Formula; System; Method; Remark; Bader charge of Mo (ground state) [e]; Bader charge of Mo (with the core hole, counting its charge) [e]
bare Mo(110); "surface Mo atom (bonded to 2 H and 10 Mo; level with the adsorbate-free surface's top heavy atom; one of 2 alike) beside reacted H2 (split into 2 × H (on Mo)), coverage 0.89 per nm²"; r2SCAN on r2SCAN+rVV10 geometries; other products may be lower; 0.23; -0.21